* Ru(0001) with adsorbed CH2C(C)CC: rev-vdW-DF2 d_min(C–Ru), adsorbate C to surface Ru 1.95 Å, largest C-C bond length inside the adsorbate 1.46 Å, d(C–H) in the adsorbate 1.09 Å